Calculated properties

Ba<sub>3</sub>SrZn<sub>2</sub>As<sub>2</sub>Sb<sub>2</sub> (Pm, #6) by MACE-MPA-0 (machine-learned potential) -> transverse elastic wave velocity in the polycrystal 1.374 km s⁻¹, Debye temperature from elastic constants 139.9 K